| crystal | space group | case | theory | remark | result |
|---|---|---|---|---|---|
| CH₃C(C)CHCC* → CH₃C(C)CHC* + C* on O-precovered Ru(0001) (11.8 O/nm²) | - | 1.02 nm² of surface per periodic cell | optB88-vdW//rev-vdW-DF2 | the same calculation in rev-vdW-DF2 missed its lab check on clean surfaces' barriers | activation energy from the adsorbed reactant 1.90 eV; reverse activation energy relative to the separately adsorbed products 1.13 eV; transition-state destabilisation relative to the clean surface, both energies referenced to the gas (positive = less stable) 2.96 eV |
| amorphous indium gallium zinc oxide with an atomic ratio of In:Ga:Zn = 3:1:2 | - | Zn atom (bonded to 5 O at 1.98 to 2.23 Å), pristine structure from quench run 3 | r2SCAN with semicore states | such values missed their lab check; a learned potential made the glass | nuclear quadrupole coupling constant C_Q of ⁶⁷Zn 13.5 MHz |
| silicon (Si) | Fd-3m, cubic | H on an interstitial site at the Shockley partial with a 30° angle between Burgers vector and dislocation line, Burgers vector 1/6⟨112⟩, line along ⟨110⟩, glide plane (111), core structure: glide set, with its core atoms paired along the line, one defect per 15.4 Å of line | dielectric-dependent r2SCAN hybrid on r2SCAN geometries | the same calculation in r2SCAN missed its lab check | segregation energy to the dislocation for charge state +1, sign chosen so that positive means attraction 0.63 eV |
| dipolar dissociation (DD) channel e⁻ + CHF₂Br → H⁻ + [CF₂Br]⁺ + e⁻ (gas phase) | - | - | PBE0-D3(BJ)//ωB97X-D3(BJ) | not checked against measurements | thermochemical onset at 0 K 11.90 eV |
| O-site vacancy defect within a 180° ferroelectric domain wall lying in the (100) plane of tetragonal BaTiO₃ | - | a and b fixed to the SrTiO₃ lattice, q = +2, defect site (0.5, 0.5, 0) in the paraelectric reference cell, 65 Å² of wall per defect, wall kept planar as it moves | LDA on r2SCAN+rVV10 geometries | not checked against measurements; may not be converged with the cell's length | Eb of the pristine domain wall (same wall area) 0.350 eV |
| monoclinic HfO2 | P21/c | vacancy of Hf, charge +1, spin 1/2, about C1 symmetry, nucleus: Hf with 7 O at 2.02 to 2.24 Å, 4.22 Å from the atom with the most spin | r2SCAN on HSE06 geometries | a lower, rearranged state exists; the state is in doubt | site spin magnetisation (Voronoi-cell integration) 0.008 electrons |
| amorphous In-Ga-Zn oxide (In:Ga:Zn = 1:3:2) | - | Zn atom (bonded to 5 O; to 4 O without the defect; 2.76 Å from the defect) at interstitial H (charge -1; as a hydroxyl; nearest metals Zn at 2.4 Å, Zn at 2.5 Å, Ga at 2.5 Å, Zn at 2.8 Å and In at 3.1 Å) | LAK on r2SCAN geometries | such values missed their lab check; a learned potential made the glass; metals trap two of the electrons, and in HSE06 such forms are almost never as stable as charge +1; includes a lasting rearrangement of the glass; the sign means little, as η is near 1 | nuclear quadrupole coupling constant C_Q of ⁶⁷Zn 20.5 MHz |
| arsenic-doped 3C-SiC (F-43m) with [As_C] = 4.5×10²⁰ cm⁻³ (0.926% of that sublattice) | - | neutral dopants on a regular lattice, r2SCAN cell of the dopant-free crystal, SOC off | r2SCAN | the same calculation in HSE06 missed its lab check | calculated energy gap change due to doping, between the band edges of host character -0.047 eV |
| NbPS | Immm, orthorhombic | r2SCAN-relaxed structure, a < b < c | HSE06 + Boltzmann transport with a constant mean free path | the same calculation in r2SCAN missed its lab check; so anisotropic that a polycrystal's value can lie far from the mean | ordinary Hall coefficient R0 at 295 K in a weak field parallel to a (negative for electron-like carriers) -0.016 ×10⁻¹⁰ m³/C; ordinary low-field Hall coefficient RH for B ∥ b at 295 K (negative for electrons) -22.0 ×10⁻¹⁰ m³/C; RH (ordinary, B → 0, B ∥ c, T = 295 K, negative if electron-like) -3.35 ×10⁻¹⁰ m³/C; orientation-averaged normal Hall coefficient at 295 K (low field, negative for n-type conduction) -8.47 ×10⁻¹⁰ m³/C |
| α-quartz germania | - | vacant O site, q = +2 | r2SCAN | - | Bader charge on a single O atom at 2.2 Å from the defect centre -1.18 e; Bader charge on a single O atom at 2.6 Å from the defect centre -1.23 e; Bader charge on a single Ge atom at 2.7 Å from the defect centre 2.46 e; Bader charge on a single O atom at 2.8 Å from the defect centre -1.23 e; Bader charge on a single Ge atom at 2.8 Å from the defect centre 2.48 e; q_Bader(O) for one atom 3.1 Å from the defect center (lower of 2 distinct values at this distance) -1.27 e |
| fluorite-type cobalt disilicide | Fm-3m, cubic | vacancy-mediated Re diffusion on the Co sublattice, path: the lowest for long-range travel | PBEsol | not checked against measurements | diffusion barrier 2.37 eV; migration volume (positive if pressure raises the barrier) 3.9 Å^3; dE_m/dε for in-plane biaxial strain, (001) plane (ε > 0 in tension, min. over orientations) -162 meV/%; dE_m/dε for in-plane biaxial strain, (001) plane (ε > 0 in tension, max. over orientations) 73 meV/%; smallest signed change in migration barrier per unit tensile strain over all orientations, uniaxial stress along [100] -80 meV/%; max. dE_m/dε over orientations (uniaxial stress ∥ [100], tensile ε > 0) 66 meV/% |
| reaction SiOCH(CH3)2* → CH3CH(CH3)O* + Si* on Si-terminated C49-TiSi2(021) (axes a < c < b) | - | - | rev-vdW-DF2 | not checked against measurements | surface reaction energy ΔE, each adsorbate in its own cell -0.25 eV |
| low-density amorphous structure of InGaZnO₄ at 5.24 grams per cubic centimetre | - | In atom (bonded to 5 O; 3.73 Å from the defect) at an O vacancy holding one H (charge +1; as H on metal; the missing O was bonded to 2 Ga and 1 Zn; nearest metals Ga at 1.7 Å, Ga at 1.8 Å, Zn at 3.4 Å, Ga at 3.9 Å and In at 3.9 Å) | r2SCAN | such values missed their lab check, which had only other elements; a learned potential made the glass | ¹¹⁵In nuclear quadrupole coupling constant (C_Q) 124 MHz; η (EFG) 0.09 |
| single gas-phase pair of neutral K and Cd atoms | - | zero of energy at infinitely separated atoms, lowest electronic state obtained | scalar-relativistic PBE0 | not checked against measurements | interaction energy at a separation of 0.6 Å 952.6 eV; interaction energy at a separation of 0.7 Å 557.6 eV; interaction energy at a separation of 0.8 Å 334.0 eV; interaction energy at a separation of 0.9 Å 209.7 eV; interaction energy at a separation of 1 Å 137.3 eV; interaction energy at a separation of 1.1 Å 92.71 eV |
| zinc blende indium(III) phosphide | - | substitutional Ga on the P site, M_tot = 2 μ_B at q = 0, M_tot = 1 μ_B at q = -1 | DD-r2SCAN | the spin is unsure; such values missed their lab check | vertical photoluminescence energy for electron capture at charge 0 0.41 eV; vertical optical transition energy for electron ionization at q = -1 0.91 eV; vertical emission energy for recombination of a valence band hole with the defect in charge state -1 0.57 eV; vertical optical transition energy for hole ionization at q = 0 1.07 eV |
| CH₄ on hydroxylated anatase TiO₂(001) with 4.7 terminal OH per nm² | - | molecular adsorption, coverage 0.78 nm⁻² | rev-vdW-DF2//r2SCAN+rVV10 | not checked against measurements; the real surface's reconstruction is left out | ΔE_ads (negative means binding) -0.15 eV |
| anatase polymorph of TiO₂ with 1 Er and 1 Ta incorporated substitutionally at Ti sites for every 8 formula units | - | relaxed to zero stress, lowest-energy configuration sampled, SG P1, axes as in ideal anatase, a ≤ b | LDA | not checked against measurements; the cell is polar, so this may be a frozen ferroelectric's response; includes local shifts around the defects | ionic polarisation (point-charge model, formal valences) 4.0 μC/cm² |
| lone Cu atom on free-standing graphene with a N–O alternately co-doped double vacancy (4 rim atoms substituted) | - | - | HSE06+rVV10 on r2SCAN+rVV10 geometries | not checked against measurements; leaving the opening costs more | penetration barrier through the sheet from the landing site 0.07 eV |
| atomic H adsorbed on fluorinated rutile SnO2(110), with 4.7 terminal F and 4.7 bridging F per nm² | - | coverage 0.78 per nm² | rev-vdW-DF2//r2SCAN+rVV10 | not checked against measurements; a self-trapped state could be lower; the gap nearly closes, so it's sensitive to the cell and method; depends on the slab's thickness | ΔE_ads (negative means binding) -3.44 eV; adsorption energy referenced to half a gas-phase H₂ molecule -1.01 eV |
| NiSi2 | - | (335) surface, fluorite structure, unreconstructed, terrace ending in a whole Si-Ni-Si layer, vicinal to (111), lowest-energy edge termination in PBEsol at midway chemical potentials, whose least coordinated atom is Si with 5 neighbours, stoichiometric | PBEsol | not checked against measurements | surface energy γ 1.4 J/m² |
| unsupported (011) nanosheet comprising 8 cationic layers of m-ZrO₂ (P21/c) | - | both surfaces substituted, each with 1 × (3 O → 2 N) per 38 Å² | r2SCAN+rVV10 | not checked against measurements | cation layer 1 effective coordination number (layers numbered from the surface, mean of top and bottom) 4.7; cation layer 2 effective coordination number (layers numbered from the surface, mean of top and bottom) 6.0; cation layer 3 effective coordination number (layers numbered from the surface, mean of top and bottom) 6.7; cation layer 4 effective coordination number (layers numbered from the surface, mean of top and bottom) 6.7 |
| C2H5 adsorbed on α-cristobalite SiO2(101) with 4.9 single silanols per nm² | - | coverage 0.61 per nm², intact | r2SCAN+rVV10 | this method missed its lab check | ΔE_ads (negative means binding) -0.38 eV |
| dissociation of Al(CH₃CH(CH₃)O)Cl₂* into AlCl₂* and CH₃CH(CH₃)O* on Al-terminated γ-TiAl(110) | - | - | optB88-vdW//rev-vdW-DF2 | this method puts whole depositions too far uphill | surface reaction energy ΔE, each adsorbate in its own cell 0.47 eV |
| the gas-phase dissociation IrCp(CO)(N2)⁺ → Ir(CO)(N2) + Cp⁺ | - | - | ωB97M-V//ωB97X-D3(BJ) | not checked against measurements | E_diss at 0 K 4.76 eV |